Simulation summary

compound & symmetry & theory & result \\
\hline
KScHf2O6 & Imm2 & PBEsol & calculated minimum direct energy gap 4.039 eV \\
triclinic Br5 Ca2 Cl1 Li2 & P1 & HSE06 & formation enthalpy -2.08 eV atom⁻¹ \\
tetragonal In2 Se4 Zn1 & P-42m & r2SCAN & formation enthalpy -0.75 eV atom⁻¹ \\
monoclinic As1 S2 & C2/m & LDA & average volume per atom 21.0 Å³ per atom \\